Relaxed structures from a DFT study of Me-amd adsorbed on Al/Cu-terminated θ-CuAl2(101)

They can include metastable forms and reference structures, such as a clean host or a free molecule. Learned potentials proposed many of the starting structures, and made any amorphous part.

A slab (Al48C4Cu24H9N2), relaxed in rev-vdW-DF2 with the first 30 atoms held:
87
Lattice="12.0884 0 0 -3.0221 11.6434 0 0 0 25" pbc="T T F"
Al 3.979 2.763 6
Al 10.023 2.763 6
Al 0.957 6.644 6
Al 7.001 6.644 6
Al -2.065 10.525 6
Al 3.979 10.525 6
Cu 0 1.254 6.348
Cu 6.044 1.254 6.348
Cu 3.022 5.135 6.348
Cu 9.066 5.135 6.348
Cu 0 9.016 6.348
Cu 6.044 9.016 6.348
Al 0.957 3.626 6.696
Al 7.001 3.626 6.696
Al 3.979 7.507 6.696
Al 10.023 7.507 6.696
Al 0.957 11.388 6.696
Al 7.001 11.388 6.696
Al 2.065 1.235 7.896
Al 8.11 1.235 7.896
Al -0.957 5.116 7.896
Al 5.088 5.116 7.896
Al 2.065 8.997 7.896
Al 8.11 8.997 7.896
Cu 3.022 3.607 8.244
Cu 9.066 3.607 8.244
Cu 0 7.488 8.244
Cu 6.044 7.488 8.244
Cu 3.022 11.369 8.244
Cu 9.066 11.369 8.244
Al 5.065 2.09 8.588
Al 11.105 2.084 8.578
Al 2.032 5.96 8.598
Al 8.092 5.951 8.611
Al 5.071 9.847 8.581
Al -0.966 9.853 8.586
Al 0.973 3.567 9.717
Al 3.974 7.457 9.721
Al 10.02 7.457 9.718
Al 7.002 11.333 9.744
Al 6.999 3.566 9.757
Al 0.974 11.337 9.753
Cu 9.037 2.04 10.139
Cu 6.014 5.92 10.133
Cu 3.016 9.816 10.137
Cu 9.046 9.816 10.12
Cu 3.008 2.054 10.152
Cu 0.021 5.942 10.252
Al 0.969 0.485 10.475
Al 6.987 0.506 10.512
Al 9.993 4.41 10.52
Al 1.026 8.233 10.515
Al 7.017 8.265 10.487
Al 3.837 4.464 10.618
Al 11.05 1.925 11.638
Al 5.039 2.033 11.628
Al -0.999 9.765 11.606
Al 5.062 9.764 11.645
Al 8.116 5.934 11.7
Cu -0.036 4.191 11.931
Cu 3.052 0.408 12.023
Cu 9.058 0.422 12.033
Cu 6.061 4.346 12.025
Cu 3.08 8.236 12.027
Cu 9.087 8.212 11.983
Al 1.961 5.942 12.055
Al 1.597 2.42 12.319
Al 7.701 2.543 12.335
Al 4.829 6.575 12.277
Al -0.958 6.908 12.346
Al 1.694 10.299 12.35
Al 7.728 10.308 12.33
H 3.259 4.428 13.899
N 1.641 5.763 13.993
N -0.327 7.006 14.162
H -2.009 8.23 14.433
C 2.667 4.954 14.664
C 0.718 6.372 14.733
C -1.203 7.793 15.042
H 3.37 5.575 15.242
H 2.226 4.186 15.318
H -0.659 8.624 15.519
H -1.677 7.177 15.822
C 0.819 6.386 16.237
H 1.706 5.872 16.607
H 0.85 7.425 16.598
H -0.07 5.919 16.687

A slab (Al48C4Cu24H9N2), relaxed in rev-vdW-DF2 with the first 30 atoms held:
87
Lattice="12.0884 0 0 -3.0221 11.6434 0 0 0 25" pbc="T T F"
Al 3.979 2.763 6
Al 10.023 2.763 6
Al 0.957 6.644 6
Al 7.001 6.644 6
Al -2.065 10.525 6
Al 3.979 10.525 6
Cu 0 1.254 6.348
Cu 6.044 1.254 6.348
Cu 3.022 5.135 6.348
Cu 9.066 5.135 6.348
Cu 0 9.016 6.348
Cu 6.044 9.016 6.348
Al 0.957 3.626 6.696
Al 7.001 3.626 6.696
Al 3.979 7.507 6.696
Al 10.023 7.507 6.696
Al 0.957 11.388 6.696
Al 7.001 11.388 6.696
Al 2.065 1.235 7.896
Al 8.11 1.235 7.896
Al -0.957 5.116 7.896
Al 5.088 5.116 7.896
Al 2.065 8.997 7.896
Al 8.11 8.997 7.896
Cu 3.022 3.607 8.244
Cu 9.066 3.607 8.244
Cu 0 7.488 8.244
Cu 6.044 7.488 8.244
Cu 3.022 11.369 8.244
Cu 9.066 11.369 8.244
Al 5.088 2.088 8.624
Al 11.078 2.079 8.598
Al 2.039 5.968 8.581
Al 8.098 5.978 8.58
Al -0.971 9.832 8.607
Al 5.04 9.818 8.579
Al 7.022 3.611 9.749
Al 3.998 7.44 9.718
Al 7.026 11.301 9.717
Al 0.963 3.554 9.751
Al 10.048 7.442 9.775
Al 0.944 11.321 9.78
Cu 3.006 2.04 10.113
Cu -0.01 5.914 10.136
Cu 6.034 5.919 10.146
Cu 9.02 2.068 10.249
Cu 9.061 9.797 10.155
Al 7.184 0.395 10.326
Cu 2.974 9.839 10.258
Al 3.98 4.429 10.434
Al 1.022 0.456 10.516
Al 10.03 4.378 10.522
Al 7.096 8.191 10.479
Al 0.967 8.278 10.551
Al 11.143 1.989 11.577
Al 5.112 9.639 11.604
Al 2.01 5.859 11.651
Al 8.072 5.856 11.676
Al -0.948 9.758 11.692
Cu 9.208 0.319 11.973
Al 4.652 2.263 11.97
Cu 0.043 4.293 12.038
Cu 6.061 4.298 12.018
Cu 3.098 8.104 11.961
Cu 3.067 0.388 12.056
Cu 9.139 8.158 12.053
Al 7.295 2.196 12.265
Al -1.323 6.373 12.35
Al 2.457 11.37 12.306
Al 1.677 2.49 12.35
Al 4.714 6.355 12.36
Al 7.759 10.187 12.374
N 7.803 1.403 13.956
H 9.139 3.028 13.987
N 3.295 11.233 14.05
H 1.931 9.644 14.21
C 7.269 0.345 14.605
C 8.792 2.234 14.666
C 2.724 10.112 14.816
H 9.679 1.659 14.974
H 3.469 9.33 15.031
H 8.35 2.726 15.549
H 2.254 10.451 15.753
H 5.864 11.4 15.872
C 7.819 0.015 15.967
H 4.285 10.819 16.44
H 7.754 0.884 16.636

A slab (Al48C4Cu24H9N2), relaxed in rev-vdW-DF2 with the first 30 atoms held:
87
Lattice="12.0884 0 0 -3.0221 11.6434 0 0 0 25" pbc="T T F"
Al 3.979 2.763 6
Al 10.023 2.763 6
Al 0.957 6.644 6
Al 7.001 6.644 6
Al -2.065 10.525 6
Al 3.979 10.525 6
Cu 0 1.254 6.348
Cu 6.044 1.254 6.348
Cu 3.022 5.135 6.348
Cu 9.066 5.135 6.348
Cu 0 9.016 6.348
Cu 6.044 9.016 6.348
Al 0.957 3.626 6.696
Al 7.001 3.626 6.696
Al 3.979 7.507 6.696
Al 10.023 7.507 6.696
Al 0.957 11.388 6.696
Al 7.001 11.388 6.696
Al 2.065 1.235 7.896
Al 8.11 1.235 7.896
Al -0.957 5.116 7.896
Al 5.088 5.116 7.896
Al 2.065 8.997 7.896
Al 8.11 8.997 7.896
Cu 3.022 3.607 8.244
Cu 9.066 3.607 8.244
Cu 0 7.488 8.244
Cu 6.044 7.488 8.244
Cu 3.022 11.369 8.244
Cu 9.066 11.369 8.244
Al 5.065 2.09 8.588
Al 11.104 2.084 8.577
Al 2.032 5.96 8.598
Al 8.091 5.951 8.612
Al 5.07 9.846 8.581
Al -0.965 9.853 8.587
Al 0.973 3.566 9.716
Al 3.973 7.457 9.721
Al 10.02 7.458 9.716
Al 7.002 11.333 9.743
Al 6.999 3.566 9.757
Al 0.974 11.336 9.753
Cu 9.036 2.04 10.139
Cu 6.013 5.92 10.134
Cu 3.014 9.815 10.137
Cu 9.046 9.816 10.12
Cu 3.008 2.053 10.152
Cu 0.021 5.941 10.251
Al 0.97 0.483 10.475
Al 6.987 0.505 10.511
Al 9.992 4.409 10.519
Al 1.022 8.233 10.517
Al 7.015 8.266 10.487
Al 3.835 4.464 10.618
Al 11.05 1.922 11.637
Al 5.038 2.033 11.627
Al -1.001 9.763 11.612
Al 5.06 9.764 11.645
Al 8.114 5.934 11.698
Cu -0.036 4.187 11.928
Cu 3.052 0.406 12.023
Cu 9.057 0.421 12.033
Cu 6.06 4.346 12.025
Cu 3.078 8.235 12.027
Cu 9.083 8.212 11.981
Al 1.958 5.944 12.056
Al 1.597 2.417 12.32
Al 7.699 2.542 12.335
Al 4.826 6.573 12.277
Al -0.967 6.9 12.342
Al 7.727 10.308 12.33
Al 1.692 10.297 12.35
H 3.263 4.439 13.896
N 1.632 5.756 13.992
N -0.356 6.97 14.164
H -2.07 8.146 14.443
C 2.662 4.952 14.662
C 0.694 6.342 14.734
C -1.258 7.719 15.05
H 3.357 5.577 15.248
H 2.226 4.175 15.309
H -0.739 8.557 15.545
H -1.722 7.078 15.817
C 0.781 6.331 16.238
H 1.694 5.862 16.606
H 0.746 7.36 16.624
H -0.082 5.799 16.668

A slab (Al48C4Cu24H9N2), relaxed in rev-vdW-DF2 with the first 30 atoms held:
87
Lattice="12.0884 0 0 -3.0221 11.6434 0 0 0 25" pbc="T T F"
Al 3.979 2.763 6
Al 10.023 2.763 6
Al 0.957 6.644 6
Al 7.001 6.644 6
Al -2.065 10.525 6
Al 3.979 10.525 6
Cu 0 1.254 6.348
Cu 6.044 1.254 6.348
Cu 3.022 5.135 6.348
Cu 9.066 5.135 6.348
Cu 0 9.016 6.348
Cu 6.044 9.016 6.348
Al 0.957 3.626 6.696
Al 7.001 3.626 6.696
Al 3.979 7.507 6.696
Al 10.023 7.507 6.696
Al 0.957 11.388 6.696
Al 7.001 11.388 6.696
Al 2.065 1.235 7.896
Al 8.11 1.235 7.896
Al -0.957 5.116 7.896
Al 5.088 5.116 7.896
Al 2.065 8.997 7.896
Al 8.11 8.997 7.896
Cu 3.022 3.607 8.244
Cu 9.066 3.607 8.244
Cu 0 7.488 8.244
Cu 6.044 7.488 8.244
Cu 3.022 11.369 8.244
Cu 9.066 11.369 8.244
Al 5.069 2.07 8.612
Al 11.098 2.079 8.598
Al 2.048 5.965 8.581
Al 8.101 5.972 8.587
Al 5.06 9.846 8.577
Al -0.98 9.852 8.588
Al 0.951 3.576 9.721
Al 6.998 3.577 9.716
Al 3.979 7.452 9.744
Al 7.017 11.328 9.716
Al 10.04 7.455 9.753
Al 0.954 11.329 9.757
Cu 2.99 2.039 10.134
Cu -0.008 5.934 10.137
Cu 6.023 5.935 10.12
Cu 2.992 9.802 10.139
Cu 9.052 9.816 10.152
Cu 9.087 2.059 10.251
Al 6.97 0.528 10.52
Al 3.992 4.385 10.487
Al 10.088 4.352 10.517
Al 7.014 8.245 10.475
Al 0.942 8.268 10.511
Al 0.813 0.582 10.619
Al 2.037 5.882 11.646
Al 8.065 5.881 11.613
Al 5.006 9.684 11.637
Al -1.006 9.795 11.628
Al 5.091 2.053 11.698
Cu 9.03 0.305 11.928
Cu 3.037 0.464 12.025
Cu 6.06 4.331 11.981
Cu 0.056 4.353 12.027
Cu 3.012 8.183 12.033
Cu 9.096 8.168 12.023
Al 11.023 2.062 12.057
Al 1.802 2.691 12.277
Al 8.096 3.015 12.341
Al 4.705 6.426 12.329
Al 7.641 10.18 12.32
Al 1.655 10.304 12.335
Al -1.33 6.415 12.35
H 0.235 0.553 13.9
N 10.696 1.876 13.993
N 8.706 3.086 14.164
H 6.982 4.25 14.443
C 11.727 1.075 14.665
C 9.758 2.464 14.734
C 7.801 3.834 15.049
H 0.338 1.701 15.243
H 11.291 0.304 15.319
H 8.314 4.679 15.537
H 7.347 3.193 15.822
C 9.85 2.461 16.238
H 10.772 2.007 16.605
H 9.802 3.491 16.619
H 8.996 1.919 16.674

A slab (Al48C4Cu24H9N2), relaxed in rev-vdW-DF2 with the first 30 atoms held:
87
Lattice="12.0884 0 0 -3.0221 11.6434 0 0 0 25" pbc="T T F"
Al 3.979 2.763 6
Al 10.023 2.763 6
Al 0.957 6.644 6
Al 7.001 6.644 6
Al -2.065 10.525 6
Al 3.979 10.525 6
Cu 0 1.254 6.348
Cu 6.044 1.254 6.348
Cu 3.022 5.135 6.348
Cu 9.066 5.135 6.348
Cu 0 9.016 6.348
Cu 6.044 9.016 6.348
Al 0.957 3.626 6.696
Al 7.001 3.626 6.696
Al 3.979 7.507 6.696
Al 10.023 7.507 6.696
Al 0.957 11.388 6.696
Al 7.001 11.388 6.696
Al 2.065 1.235 7.896
Al 8.11 1.235 7.896
Al -0.957 5.116 7.896
Al 5.088 5.116 7.896
Al 2.065 8.997 7.896
Al 8.11 8.997 7.896
Cu 3.022 3.607 8.244
Cu 9.066 3.607 8.244
Cu 0 7.488 8.244
Cu 6.044 7.488 8.244
Cu 3.022 11.369 8.244
Cu 9.066 11.369 8.244
Al 5.068 2.078 8.589
Al 11.127 2.084 8.584
Al 2.056 5.971 8.585
Al 8.096 5.968 8.587
Al -0.953 9.848 8.617
Al 5.035 9.839 8.599
Al 7.006 3.576 9.726
Al 7.013 11.318 9.739
Al 0.972 3.567 9.75
Al 10.038 7.447 9.761
Al 3.98 7.461 9.788
Al 0.977 11.344 9.791
Cu 3.009 2.042 10.132
Cu 9.07 2.035 10.118
Cu -0.019 5.925 10.146
Cu 6.029 5.929 10.145
Cu 9.062 9.807 10.15
Cu 2.982 9.84 10.248
Al 0.985 0.497 10.499
Al 7.007 0.515 10.518
Al 4.024 4.355 10.473
Al 10.029 4.364 10.485
Al 7.04 8.239 10.503
Al 0.977 8.275 10.497
Al 11.108 2.001 11.642
Al 2.054 5.831 11.551
Al 8.047 5.86 11.644
Al 5.096 9.776 11.582
Al 5.037 2.01 11.653
Al -0.945 9.793 11.653
Cu 9.123 0.443 12.012
Cu 3.035 0.455 12.041
Cu 0.028 4.306 12.025
Cu 6.073 4.287 12.028
Cu 9.112 8.192 12.036
Cu 3.091 8.141 12.079
Al 1.682 2.537 12.344
Al 7.809 2.613 12.26
Al -1.442 6.309 12.328
Al 7.737 10.296 12.338
Al 4.695 6.323 12.365
Al 1.874 10.612 12.515
H 0.493 7.61 13.587
N 2.037 9.008 13.757
N 2.995 10.969 14.119
C 1.178 7.99 14.357
H 6.448 1.333 14.452
H 7.852 0.259 14.635
C 2.792 9.765 14.611
H 1.754 7.129 14.739
C 6.767 0.347 14.819
H 0.562 8.407 15.173
H 6.579 0.314 15.904
H 3.492 8.184 15.864
C 3.28 9.26 15.93
H 4.19 9.785 16.244
H 2.513 9.404 16.709

A slab (Al48C4Cu24H9N2), relaxed in rev-vdW-DF2 with the first 30 atoms held:
87
Lattice="12.0884 0 0 -3.0221 11.6434 0 0 0 25" pbc="T T F"
Al 3.979 2.763 6
Al 10.023 2.763 6
Al 0.957 6.644 6
Al 7.001 6.644 6
Al -2.065 10.525 6
Al 3.979 10.525 6
Cu 0 1.254 6.348
Cu 6.044 1.254 6.348
Cu 3.022 5.135 6.348
Cu 9.066 5.135 6.348
Cu 0 9.016 6.348
Cu 6.044 9.016 6.348
Al 0.957 3.626 6.696
Al 7.001 3.626 6.696
Al 3.979 7.507 6.696
Al 10.023 7.507 6.696
Al 0.957 11.388 6.696
Al 7.001 11.388 6.696
Al 2.065 1.235 7.896
Al 8.11 1.235 7.896
Al -0.957 5.116 7.896
Al 5.088 5.116 7.896
Al 2.065 8.997 7.896
Al 8.11 8.997 7.896
Cu 3.022 3.607 8.244
Cu 9.066 3.607 8.244
Cu 0 7.488 8.244
Cu 6.044 7.488 8.244
Cu 3.022 11.369 8.244
Cu 9.066 11.369 8.244
Al 5.091 2.086 8.617
Al 11.079 2.076 8.6
Al 2.06 5.965 8.584
Al 8.091 5.96 8.589
Al -0.971 9.849 8.587
Al 5.079 9.852 8.585
Al 0.968 3.555 9.74
Al 10.028 7.457 9.726
Al 7.022 3.582 9.791
Al 3.994 7.448 9.75
Al 0.972 11.328 9.761
Al 7.002 11.343 9.788
Cu 3.018 2.045 10.15
Cu 0.003 5.916 10.118
Cu 6.031 5.923 10.132
Cu 3.002 9.806 10.146
Cu 9.051 9.81 10.145
Cu 9.025 2.078 10.248
Al 0.995 0.477 10.503
Al 7.021 0.513 10.497
Al 4.006 4.379 10.499
Al 10.029 4.396 10.518
Al 0.962 8.245 10.484
Al 7.046 8.236 10.473
Al 11.139 2.014 11.583
Al 2.041 5.882 11.643
Al -1.02 9.741 11.644
Al 5.076 9.712 11.551
Al 5.099 2.031 11.652
Al 8.059 5.891 11.653
Cu 3.067 0.43 12.036
Cu 0.056 4.324 12.012
Cu 6.057 4.337 12.041
Cu 3.05 8.187 12.025
Cu 9.095 8.168 12.028
Cu 9.135 0.379 12.079
Al 1.692 2.534 12.338
Al 4.704 6.418 12.344
Al -1.258 6.494 12.26
Al 1.578 10.189 12.328
Al 7.716 10.205 12.366
Al 7.916 2.848 12.515
H 3.515 11.486 13.581
N 8.077 1.244 13.756
N 9.033 3.206 14.12
C 7.217 0.226 14.354
H 9.46 5.213 14.454
C 8.829 2.002 14.614
H 10.866 4.143 14.638
H 4.771 11.011 14.742
C 9.781 4.229 14.822
H 6.595 0.644 15.165
H 9.541 0.424 15.861
C 9.311 1.496 15.934
H 9.592 4.196 15.906
H 10.207 2.033 16.263
H 8.532 1.619 16.704

A slab (Al48C4Cu24H9N2), relaxed in rev-vdW-DF2 with the first 30 atoms held:
87
Lattice="12.0884 0 0 -3.0221 11.6434 0 0 0 25" pbc="T T F"
Al 3.979 2.763 6
Al 10.023 2.763 6
Al 0.957 6.644 6
Al 7.001 6.644 6
Al -2.065 10.525 6
Al 3.979 10.525 6
Cu 0 1.254 6.348
Cu 6.044 1.254 6.348
Cu 3.022 5.135 6.348
Cu 9.066 5.135 6.348
Cu 0 9.016 6.348
Cu 6.044 9.016 6.348
Al 0.957 3.626 6.696
Al 7.001 3.626 6.696
Al 3.979 7.507 6.696
Al 10.023 7.507 6.696
Al 0.957 11.388 6.696
Al 7.001 11.388 6.696
Al 2.065 1.235 7.896
Al 8.11 1.235 7.896
Al -0.957 5.116 7.896
Al 5.088 5.116 7.896
Al 2.065 8.997 7.896
Al 8.11 8.997 7.896
Cu 3.022 3.607 8.244
Cu 9.066 3.607 8.244
Cu 0 7.488 8.244
Cu 6.044 7.488 8.244
Cu 3.022 11.369 8.244
Cu 9.066 11.369 8.244
Al 5.082 2.084 8.584
Al 11.113 2.079 8.589
Al 2.051 5.968 8.587
Al 8.101 5.971 8.585
Al -1.009 9.839 8.599
Al 5.091 9.848 8.616
Al 0.961 3.577 9.726
Al 0.968 11.318 9.739
Al 7.016 3.567 9.751
Al 3.994 7.447 9.761
Al 10.023 7.462 9.789
Al 7.021 11.344 9.791
Cu 3.025 2.035 10.118
Cu 9.054 2.042 10.132
Cu -0.016 5.929 10.145
Cu 6.024 5.925 10.146
Cu 3.017 9.807 10.15
Cu 9.025 9.84 10.248
Al 0.962 0.515 10.518
Al 7.028 0.498 10.499
Al 3.984 4.364 10.484
Al 10.067 4.356 10.474
Al 0.995 8.239 10.503
Al 7.02 8.275 10.497
Al 5.063 2.001 11.643
Al 8.097 5.831 11.553
Al 2.002 5.86 11.644
Al -0.949 9.775 11.582
Al 11.08 2.01 11.655
Al 5.099 9.795 11.651
Cu 3.078 0.443 12.012
Cu 9.079 0.456 12.041
Cu 0.027 4.288 12.028
Cu 6.072 4.306 12.025
Cu 3.067 8.192 12.035
Cu 9.132 8.141 12.08
Al 7.726 2.537 12.344
Al 1.762 2.612 12.261
Al 4.6 6.307 12.328
Al 1.692 10.296 12.338
Al -1.351 6.324 12.366
Al 7.922 10.618 12.515
H 6.514 7.634 13.58
N 8.075 9.012 13.754
N 9.043 10.967 14.12
C 7.204 8.002 14.352
H 0.416 1.327 14.468
H 1.817 0.247 14.636
C 8.832 9.764 14.611
H 7.769 7.132 14.73
C 0.733 0.338 14.826
H 6.593 8.423 15.169
H 0.551 0.295 15.911
H 9.452 8.17 15.894
C 9.318 9.259 15.931
H -1.818 9.729 16.204
H 8.587 9.483 16.726
